DFT-HSE06 gives In2Sc3GaN6 [Pm] a theoretical band gap of 2.34 eV.